{"formula": "Cd4Rb2Cs2SbAs3", "sg": "I4mm", "xc": "r2SCAN meta-GGA", "hole mass (harmonic mean over directions) [m_e]": 0.424, "shear modulus (Hill average) [GPa]": 12.13, "Young's modulus (Hill average) [GPa]": 30.56, "energy of mixing from CsRbCd2Sb2 and CsRbCd2As2 in the P4mm structure [meV/atom]": 10.34, "Poisson's ratio (Hill average)": 0.260, "longitudinal speed of sound in a polycrystal [km/s]": 2.660}
{"formula": "Sn3La3Ca2", "sg": "P63/mcm", "case": "neutral La vacancy (V_La), 32-atom simulation cell", "xc": "GGA-PBEsol", "density of states within about 0.4 eV of the Fermi level [states/eV per atom]": 0.589}
{"formula": "MgCa3O4", "sg": "Pmmm", "case": "Zn dopant on a Mg site (Zn_Mg), sublattice concentration 1/4", "xc": "HSE06 hybrid DFT", "calculated widest gap near the Fermi level [eV]": 5.200, "calculated gap between filled and empty levels [eV]": 5.200}
{"formula": "4H-SiC", "case": "S dopant on a C site (S_C) (site 1 of 2), sublattice concentration 1/16", "xc": "r2SCAN meta-GGA", "substitution energy [eV]": 2.9}
{"formula": "PtCo2Ir", "sg": "P4/nmm", "xc": "HSE06 hybrid DFT", "remark": "doubtful: it includes the strain energy of another functional's geometry", "formation energy [eV per atom]": -0.1}
{"formula": "GaK", "sg": "Pnma", "case": "neutral He interstitial (He_i), 32-atom simulation cell", "xc": "r2SCAN meta-GGA", "calculated gap between filled and empty levels [eV]": 0.000}
{"formula": "Co8Rh (100)", "sg": "I4/mmm", "case": "d_slab = 7.5 Å", "xc": "HSE06 hybrid DFT", "work function [eV]": 4.4}
{"formula": "Ti2IrPdCu2Al2", "sg": "P-4m2", "case": "Fe substituting for Pd, 1 in 4", "xc": "r2SCAN meta-GGA", "substitution energy [eV]": 1.4}
{"formula": "Zn3Hg2Se2Te3 (11-20)", "sg": "R3m", "case": "d_slab = 6.5 Å", "xc": "GGA-PBEsol", "ionization energy [eV]": 5.3}
{"formula": "Nb2TiSnS8", "case": "neutral S vacancy (V_S) (site 7 of 8) in a sheet, 36-atom simulation cell", "xc": "HSE06 hybrid DFT", "density of states within about 0.4 eV of the Fermi level [states/eV per atom]": 0.164}
{"formula": "CoSb2O3Br2", "case": "S substituting for O (site 2 of 2) in a sheet, 1 in 12", "xc": "HSE06 hybrid DFT", "remark": "not the ground state; doubtful", "ionization energy [eV]": 7.0}
{"formula": "Mo3V3Sb2 (10-10)", "sg": "R32", "case": "d_slab = 10.1 Å", "xc": "GGA-PBEsol", "work function [eV]": 4.2}
{"formula": "Al2Ag2La (100)", "sg": "P4/nmm", "case": "d_slab = 13.2 Å", "xc": "HSE06 hybrid DFT", "calculated band gap [eV]": 0.0}
{"formula": "Pb2GeBr6", "sg": "P-31m", "case": "neutral Pb antisite on the Br site (Pb_Br), 27 atoms per supercell, pure elements as reference", "xc": "DFT-LDA", "remark": "doubtful: it includes the strain energy of another functional's geometry", "formation energy [eV]": 3.1}
{"formula": "LiAlO2", "sg": "I41/amd", "case": "(110) surface, 8.2 Å film", "xc": "r2SCAN meta-GGA", "ionization energy [eV]": 6.0}
{"formula": "GaAl4N5", "sg": "Cm", "case": "neutral N vacancy (site 2 of 5), 50-atom cell", "xc": "r2SCAN+D3(BJ)", "net spin moment of the cell [μB]": 1, "largest spin moment on one atom [μB]": 0.073}